First-principles data

Q: What does DFT (r2SCAN) give for the S_Si–N_i pair in silicon (Si) (in the q = +1 charge state) (remark: such values missed their lab check; one k-point can split like atoms by about 0.3 eV; the frozen core may make Si's shifts 10 to 20% too large)?
A: The Si 2p XPS binding energy shift from the pristine host (initial-state approximation, one atom 4.1 Å away from the defect center) is 1.16 eV, the initial-state Si 2p BE shift vs. the perfect crystal (avg. of 2 atoms, 4.3 Å from defect center) is 0.41 eV, the Si 2p XPS binding energy shift from the pristine host (initial-state approximation, one atom 4.5 Å away from the defect center) is 0.13 eV, the Si 2p BE(defective) − BE(pristine), initial state only, 2-atom mean for the lower-valued of 2 kinds of site at 4.9 Å from the defect centre is -0.08 eV, the initial-state ΔEB(Si 2p) w.r.t. perfect crystal (avg. of 2 atoms at r = 4.9 Å from defect center, higher-valued of 2 site types at this r) is 0.40 eV and the Si 2p XPS binding energy shift from the pristine host (initial-state approximation, one atom 5.6 Å away from the defect center) is 0.18 eV.

Q: What does r²SCAN+SOC give for L12 PdCu3 (remark: not checked against measurements)?
A: The total EPC strength λ is 0.130, the electron–phonon transport coupling parameter is 0.129 and the logarithmically averaged phonon energy ħω_log is 16.0 meV.

Task: estimate the PBEsol + defect scattering theory result for off-center substitutional F at the Mo site in cubic trimolybdenum silicide (Mo3Si) (Pm-3n, No. 223) (remark: not checked against measurements).
Answer: specific residual resistivity (dilute limit) 22.6 μΩ cm per at.%

Task: estimate the rev-vdW-DF2 result for CH3CNHC adsorbed on Ru(0001).
Answer: q_ads (Bader) -0.62 e, adsorption-induced work function change at a coverage of one adsorbate per 1.02 nm² -0.91 eV and highest unscaled harmonic adsorbate frequency ω_max 3294 cm⁻¹

Q: What does CCSD(T)//ωB97X-D3(BJ) give for the gas-phase ion-pair formation e⁻ + Sn(OH)3 → Sn(OH)2⁺ + OH⁻ + e⁻ (remark: not checked against measurements)?
A: The thermochemical threshold at 0 K is 9.56 eV.

Task: estimate the r²SCAN+rVV10//rev-vdW-DF2 result for the reaction HCOOH* → HCO* + OH* on Mo(321) (remark: not checked against measurements).
Answer: ΔEr (each adsorbed species calculated separately) -1.98 eV

Q: What does transition-state theory on optB88-vdW//r²SCAN+rVV10 give for the reaction O-H* + Hf(NMe2)4 → O-Hf(NMe2)3* + HNMe2 (Hf(NMe2)4 = tetrakis(dimethylamido)hafnium) at a full inhibitor layer of trimethoxy(propyl)silane (bound by Si(nPr)(OMe)3 + H* → SiC5H13O2* + CH4O; 2.3 per nm²), less one molecule per cell, on hydroxylated monoclinic ZrO2(-111), with 4.5 bridging OH per nm² (1.33 nm² cell, gas at 10 Pa) (remark: not checked against measurements; with estimated vibrations)?
A: The log10(net TOF / s⁻¹) at 150 °C, without competing reactions is 4.1, the log10(net TOF / s⁻¹) at 250 °C, without competing reactions is 4.1 and the log10(net TOF / s⁻¹) at 350 °C, without competing reactions is 4.0.

Task: estimate the optB88-vdW//rev-vdW-DF2 result for the surface reaction cyclo[CCH2CH2CHCHCHCH2CH](ads) → cyclo[CCCH2CH2CHCHCHCH2](ads) + H(ads) on Rh(211) (remark: the same calculation in rev-vdW-DF2 missed its lab check).
Answer: activation energy (Ea) relative to the adsorbed reactant state 0.46 eV

Q: What does hybrid DFT (HSE06) give for an intact O2 molecule in the interstitial space of amorphous In–Ga–Zn oxide (In/Ga/Zn = 5/1/3) (Fermi level at the CBM, referenced to gas-phase O2) (remark: a learned potential made the glass; not checked against measurements, and a related check on crystals missed; without dispersion)?
A: The standard deviation among sites neighboring voids of the formation energy of the defect with charge 0 is 0.53 eV, the standard deviation among sites neighboring voids of the formation energy of the defect with charge -1 is 0.29 eV and the standard deviation among sites neighboring voids of the formation energy of the defect with charge -2 is 0.25 eV.

Q: What does HSE06 on r²SCAN geometries give for an In atom (neighbours O at 2.06, 2.06, 2.08 and 2.12 Å; nearest metal Zn at 3.17 Å; 3.74 Å from the defect) at an O vacancy (charge +1; the missing O was bonded to 1 In, 1 Ga and 1 Zn; nearest metals Ga at 1.5 Å, Zn at 2.0 Å, In at 2.4 Å, Zn at 3.0 Å and In at 3.6 Å) in amorphous InGaZnO4 with a low mass density of 5.24 g cm⁻³ (remark: not checked against measurements; a learned potential made the glass; this method's Ga and In couplings were 30 to 70% too small in two measured radicals; the isotropic part lacks core polarization; this form is never the stable one in HSE06)?
A: The isotropic hyperfine constant A_iso of ¹¹⁵In is 83.0 MHz, the smallest-magnitude principal value of the ¹¹⁵In hyperfine tensor is 80.0 MHz, the A_mid(¹¹⁵In) (hyperfine principal value of intermediate magnitude) is 80.0 MHz and the largest-magnitude principal value of the ¹¹⁵In hyperfine tensor is 89.0 MHz.

Q: What does DFT (r2SCAN) give for brittle cleavage parallel to the (111) crystallographic plane of cubic iridium (Ir) (Fm-3m, No. 225) (cleaved between atomic layers spaced 2.22 Å apart)?
A: The broken-bond density is 46.9 per nm² and the elastic stiffness C′_33 (x′_3 along the plane normal) is 750 GPa.

Task: estimate the optB88-vdW//rev-vdW-DF2 result for the Ti(CH3NCH2)/TiSi(210) adsorption system (Si-terminated surface, crystal axes chosen so that b < c < a) (remark: the same calculation in rev-vdW-DF2 missed its lab check).
Answer: formation energy relative to Ti(s), CH4(g), NH3(g) and H2(g) 1.69 eV

Q: What does HSE06 on r²SCAN geometries give for an O atom (bonded to 3 In and 1 Ga; 2.96 Å from the defect) at interstitial H (charge -1; as H on metal; nearest metals Ga at 1.6 Å, Ga at 2.4 Å, Zn at 2.5 Å, Zn at 3.0 Å and In at 3.5 Å) in amorphous 2:2:1 indium-gallium-zinc oxide (remark: such values missed their lab check; a learned potential made the glass; usually not the lowest form at this charge; includes a lasting rearrangement of the glass)?
A: The oxygen-17 quadrupolar coupling C_Q is 2.35 MHz.

Q: What does rev-vdW-DF2//r²SCAN+rVV10 give for the reaction [C2H3O2]* + Ru(dmpd)2 → dmpd* + [C2H3O2]Ru(dmpd) (Ru(dmpd)2 = bis(2,4-dimethylpentadienyl)ruthenium) at a full inhibitor layer of acetic acid (bound by AcOH + OH* → C2H3O2* + H2O; 0.7 per nm²) on methylated a-SiO2 (SiOCH model) with 2.8 Si-CH3 and 1.4 OH per nm² (1.45 nm² supercell) (remark: not checked against measurements; one patch of a glass that a learned potential made; the by-product is still bonded; the slab may have a lower form)?
A: The E(intermediate with bound byproduct) − E(separated reactants) is 1.09 eV.

Q: What does BEEF-vdW on rescaled rev-vdW-DF2 geometries give for As_Si in NbSi2(10-12) (Si termination, depth 1.9 Å) (remark: the same calculation in rev-vdW-DF2 missed its lab check on pure metals)?
A: The E_form(As_Si) with respect to AsH3(g) − 3/2 H2(g) and solid Si is -0.43 eV and the impurity segregation energy, E(this site) − E(same site type 4.1 Å deep) is -0.09 eV.

Q: What does ωB97M-V without VV10//ωB97X-D3(BJ) give for gaseous TaCl4(OEt) (name: tetrachloro(ethoxo)tantalum) (remark: not checked against measurements)?
A: The orientationally averaged static electronic polarizability is 19.5 Å3.

Q: What does DFT-PBEsol give for tetragonal Au3Cd5 (I4/mcm, No. 140) (relaxed using the r2SCAN functional)?
A: The average Fermi velocity is 12.2 ×10⁵ m/s.

Q: What does RPBE give for O2 on clean Ta-terminated θ-TaN(0001) (coverage 1.12 per nm², reacted: split into 2 × O (on Ta), 1 O-O bond opened) (remark: the surface is metastable, as it has a lower form)?
A: The shortest O-Ta bond length between adsorbate and surface is 2.04 angstrom.

Task: estimate the scalar-relativistic CCSD(T) result for a two-atom system of uncharged Li and Ge in free space (lowest-energy electronic solution found, vs. two non-interacting atoms) (remark: not checked against measurements).
Answer: interaction potential at an internuclear distance of 0.07 Å 11630.5 eV, interaction potential at an internuclear distance of 0.1 Å 6806.6 eV, interaction potential at an internuclear distance of 0.125 Å 4741.8 eV, interaction potential at an internuclear distance of 0.15 Å 3447.5 eV, interaction potential at an internuclear distance of 0.2 Å 1965.6 eV and interaction potential at an internuclear distance of 0.25 Å 1208.7 eV

Task: estimate the r²SCAN-D4//PBE0-D3(BJ) result for the gas-phase reaction BH2OCH(CH2N(CH3)2)(CH3) → CH3N(CH3)CH2CHCH2 + BH2OH (remark: not checked against measurements).
Answer: molar enthalpy of reaction at 298 K 118.4 kJ mol⁻¹

Task: estimate the RPBE result for diffusion of the Al self-interstitial along the coincidence interface of Al3Sc(111) with N-terminated WC-type TaN(0001) (lattices matched 1:4 by surface cells, in-plane rotation 0°, TaN lattice strained to fit by -1.6% and -1.6%) (remark: the same calculation in r2SCAN missed its lab check; an idealized interface).
Answer: migration barrier along [10-1] 0.15 eV, migration barrier along [-12-1] 0.15 eV, excess migration barrier over bulk for the easiest direction 0.09 eV and migration barrier in the easiest direction minus the bulk's, plus the segregation energy -0.48 eV

Q: What does HSE06-D3(BJ)//r²SCAN+rVV10 with a CCSD(T) cluster correction give for the etch step (*Ge)2(*GeCl)GeCl + H2O(g) → (*Ge)2(*GeCl)Ge(OH) + HCl(g) (H2O replacing Cl) on Cl-terminated Ge(100)-(2×1) (one Cl per dimer atom) (1.28 nm² surface cell) (remark: r2SCAN+rVV10 missed its lab check on barriers)?
A: The energy barrier from the adsorbed reactants to the transition state is 0.97 eV, the barrier height relative to the separated reactants is 0.48 eV, the ΔE‡_rev (adsorbed products → TS) is 0.10 eV and the overall Ea (max. rise from any state to a later one, incl. desorption) is 1.05 eV.

Q: What does rev-vdW-DF2 give for the dissociation of adsorbed CH2NH2 into adsorbed CH2NH and H on the Al/Sc-terminated Al3Sc(111) surface (remark: this method missed its lab check)?
A: The activation energy (Ea) relative to the adsorbed reactant state is 1.05 eV.

Q: What does DFT (r2SCAN) give for an excess Si atom in non-crystalline Ti35Al15N50 (geometry-optimized from the largest cavities, site average) (remark: a learned potential made the glass)?
A: The atoms-in-molecules (AIM) charge on Si at the saddle of the easiest diffusion jump is 1.39 e, the Bader volume of Si at the transition state of the easiest hop is 11.5 Å3, the Si magmom at the transition state of the easiest hop is 0.0 μB and the distance between Si and the closest neighboring atom at the saddle point of the lowest-barrier jump is 1.79 angstrom.